Simulation summary

freestanding (001)-oriented Hf0.5Zr0.5O2 thin film 6 cation layers thick, cut from the ferroelectric orthorhombic Pca2_1 phase, polar axis c, Hf and Zr in alternate planes, 1×2 cell, with 2 × (OH⁻ added on the positive face and H⁺ added on the negative face), doped with 2 Gd for Hf and 1 O vacancy per 53 Å² cell, dopants in the middle layers; r2SCAN on r2SCAN+rVV10 geometries (remark: not checked against measurements; the doped film is only metastable); E_sol (from bixbyite Gd2O3, releasing m-HfO2) 0.106 eV per Gd